formula; system; theory; remark; result
rutile (TiO2); fluorine–fluorine complex (F_{O}–F_{O}), charge +2, atom: Ti with 5 O at 1.84 to 1.94 Å and 1 F at 2.11 Å, 2.1 Å from the defect; r2SCAN ΔSCF; such values missed their lab check, which had only other elements; "EB(Ti 2p) − EB(Ti 2p, perfect crystal) -0.01 eV; initial-state component of the titanium 2p XPS chemical shift, referenced to the defect-free host -0.08 eV; screening contribution to the Ti 2p binding-energy shift with respect to the pristine crystal 0.07 eV"
m-HfO2(010) with TiN(001) top and bottom electrodes and 3.7 additional O atoms per nm²; "Ti atom (bonded to 1 O at 1.92 Å, 4 N at 1.94 to 2.13 Å and 1 F at 2.33 Å; bonded to the added F; in the electrode's outer plane) at F on N's site (in the electrode's outer plane) in a stack"; r2SCAN ΔSCF; "atoms' shifts narrowly missed their lab check; one small model of the interface"; Ti 2p core-level shift relative to the same atom in the defect-free structure -0.19 eV